{"formula": "ZnIn2SiP4", "sg": "#7", "xc": "r2SCAN+rVV10", "cell volume per atom [Å³/atom]": 22}
{"formula": "SrZr2N3", "sg": "P-3m1", "case": "(0001) surface", "xc": "GGA-PBEsol", "γ_surf [J m-2]": 1.3}
{"formula": "BaAuI", "sg": "#62", "xc": "r2SCAN+rVV10", "formation energy from the elements [eV/atom]": -1.3}
{"formula": "Os3Sb2S4", "sg": "#14", "xc": "r2SCAN+rVV10", "formation energy from the elements [eV/atom]": -0.2}
{"formula": "Y2Mo3O12", "sg": "#15", "case": "ion: Cu, by: interstitial, directions: 1", "xc": "r2SCAN (on a learned potential's structures, which DFT didn't relax again where its forces were small, with any size correction from that potential's own relaxations)", "migration energy E_m of Cu_i along the easiest route [eV]": 2.57}
{"formula": "LiCuZnTe2", "sg": "#115", "case": "no spin", "xc": "HSE06 hybrid DFT", "calculated minimum direct band gap [eV]": 0.88, "ρ [g/cm^3]": 5.35}
{"formula": "HfTi3N2(013) slab", "sg": "#38", "xc": "r2SCAN+rVV10", "γ_surf [J m-2]": 2.6}
{"formula": "La6N5F", "sg": "#15", "xc": "r2SCAN meta-GGA", "formation energy from the elements [eV/atom]": -1.8}
{"formula": "Sr3Ni2O6", "sg": "#167", "xc": "r2SCAN meta-GGA", "remark": "the magnetic order is undecided", "total magnetic moment per atom [μB/atom]": 0.2}
{"formula": "Mg2ZnTe3O12", "sg": "Pbcn", "xc": "HSE06 hybrid DFT", "cell volume per atom [Å³/atom]": 11}
{"formula": "Ag2TiTe3", "sg": "C2/m", "case": "(021) surface", "xc": "r2SCAN+rVV10", "γ_surf [J m-2]": 0.2}
{"formula": "Ba3Ga2N4", "sg": "#52", "xc": "r2SCAN meta-GGA", "Wulff-shape surface energy Σγ_hkl A_hkl/ΣA_hkl [J m-2]": 0.70, "proportion of the equilibrium particle surface occupied by the dominant facet type [%]": 49, "Wulff shape flatness": 1.07, "elongation of the Wulff shape": 1.25, "sphericity of the equilibrium crystal shape": 0.92, "E_f of a 5 nm nanoparticle [eV/atom]": -0.614}